Calculated properties

HSE06 run on In4PAsSb2 (I-42m), neutral As self-interstitial (As_{i}), 32-atom cell finished: computed gap between filled and empty levels = 0.000 eV
HSE06 run on Ga3In2AsSb4 (Cm), neutral antisite Sb on the Ga sublattice (Sb_{Ga}) (site 2 of 3), 30-atom cell finished: computed gap between filled and empty levels = 0.000 eV